{"compound": "few-layer MoS₂ (N = 6) with AbA BcB CaC BcB CaC AbA stacking", "system": "stacking written from the bottom layer up, anion sites capitalized", "method": "rev-vdW-DF2 with spin-orbit coupling", "remark": "not checked against measurements", "layer-resolved CBM weight (layer 5, numbered bottom to top) [%]": 10, "layer-resolved CBM weight (layer 6, numbered bottom to top) [%]": 2}